## otherwise bare InN(11$\bar{2}$0), reaction NH3(g) + CH3* → NH2* + CH4(g) (exchange with a surface group; the molecule's H atom bonds to the surface group's C atom, and the rest of the molecule stays on the surface) at a surface In atom, H bonded to a neighbouring N, A = 1.40 nm² per cell
RPBE//r2SCAN+rVV10 results
remark: not checked against measurements
activation energy from the adsorbed state: 1.70 eV
relative energy of the transition state (zero = separated reactants): 0.84 eV
ΔE‡_rev (adsorbed products): 0.70 eV

## hexagonal NbN in P$\bar{6}$m2, #187, Mn diffusion via vacancies, substituting for Nb, as a complex with a vacant Nb site
DFT-r2SCAN results
Bader atomic charge of manganese in the transition-state configuration: 1.07 e
magnetic moment of Mn at the transition state: 3.68 Bohr magnetons
relaxation volume at the saddle point: -3.8 Å³
minimum Mn-N distance at the transition state: 2.25 Å
minimum Mn-Nb distance at the transition state: 2.85 Å

## a-InGaZnO$_{4}$ (6.9 OH/nm²), band of the Si-H stretch of SiH2 bonded to N and O (the lower in wavenumber of 2 such; one mode per cell) at the reacting site before the step O-SiH2(NEt2)* + H2O → O-SiH2(OH)* + HNEt2 (earlier: SiH2(NEt2)2 binds at O-H and loses NEt2 as HNEt2), supercell cross-section 1.2 nm²
r2SCAN+rVV10 results
remark: such values missed their lab check in r2SCAN+rVV10; one small patch, and a learned potential made the glass
harm. freq.: 2127 1/cm
anharmonic vibrational frequency in the Morse approximation: 2048 1/cm
harmonic frequency of the deuterated isotopologue (D replacing H): 1527 1/cm

## α-cristobalite SiO$_{2}$(101) slab with single (Q3) silanols at a coverage of 4.9 nm⁻², C atom (in a molecule with no bond to the surface; bonded to O and 2 C; one of 2 alike) of intact adsorbed acetylacetone (enol), at a coverage of 0.61/nm²
r2SCAN ΔSCF on r2SCAN+rVV10 geometries results
remark: not checked against measurements
core-electron binding-energy shift of C 1s relative to C bonded to O and 2 C in Hacac vapour, C–O 1.25 Å, C–C 1.43 to 1.50 Å: 0.32 eV
initial-state part of the C 1s shift (relative to C bonded to O and 2 C in gaseous Hacac, C-O 1.25 Å, C-C 1.43 to 1.50 Å): 1.04 eV
final-state (screening) part of the C 1s shift (relative to C bonded to O and 2 C in gaseous Hacac, C-O 1.25 Å, C-C 1.43 to 1.50 Å): -0.72 eV